Simulation summary

LiCuS (P6̄m2) was studied in DFT-PBEsol, where its min. optical phonon freq. at Γ (imag. as negative) equals 129.7 cm-1.

HfV₂C₂ (R3̄m) was studied in MACE-MPA-0 (machine-learned potential), where its min. optical phonon freq. at Γ (imag. as negative) equals 150.1 cm-1.

Within DFT-r2SCAN, MgZn₂Te₃ (Imm2) is found to have a min. optical phonon freq. at Γ (imag. as negative) of 54.46 cm-1.

Within DFT-r2SCAN, YSAt (P2₁/m) (at the lattice parameters of BiSAt) is found to have a min. optical phonon freq. at Γ (imag. as negative) of 41.47 cm-1, an orientationally averaged electronic relative permittivity ε_r,∞ of 4.324 and a directionally averaged long-wavelength refractive index of 2.079.

Sc₂InAl₂N₅ (C2/m) ((001) biaxial strain, ε = +2%) was studied in DFT-PBEsol, where its min. optical phonon freq. at Γ (imag. as negative) equals 76.29 cm-1, its orientationally averaged electronic relative permittivity ε_r,∞ equals 7.981 and its directionally averaged long-wavelength refractive index equals 2.825.

ilmenite (TiFeO₃) was studied in DFT-r2SCAN, where its min. optical phonon freq. at Γ (imag. as negative) equals 167.7 cm-1.

Within DFT (LDA), TiRhAs (F4̄3m) is found to have a min. optical phonon freq. at Γ (imag. as negative) of 224.4 cm-1.

PdSn₂ (Fm3̄m) (uniaxial strain ∥ [001]: -1.5%) was studied in DFT-r2SCAN, where its min. optical phonon freq. at Γ (imag. as negative) equals 124.4 cm-1.

Within DFT-PBEsol, Sc₂Au₃In₂ (R3̄m) is found to have a min. optical phonon freq. at Γ (imag. as negative) of 39.50 cm-1.

CdZn₃Se₃Te (P3m1) (uniaxial strain ∥ [112̄0]: +0.75%) was studied in DFT-r2SCAN, where its min. optical phonon freq. at Γ (imag. as negative) equals 27.67 cm-1.

Mg₂Co₃Ga (R3̄m) ((0001) biaxial strain, ε = +2%) was studied in DFT-PBEsol, where its min. optical phonon freq. at Γ (imag. as negative) equals 129.8 cm-1.

Within DFT-HSE06, Al₂In₂P₃As (P3m1) is found to have a min. optical phonon freq. at Γ (imag. as negative) of 49.94 cm-1.